DFT results

r²SCAN+SOC predicts that the Hf-Ta-Ag compound HfTa₅Ag₂ (P4̄m2) (remark: doubtful: it includes the strain energy of another functional's geometry) has a mixing enthalpy with respect to Pm3̄n Ta₃Ag and Pm3̄n Hf₃Ag of -2.900 meV per atom.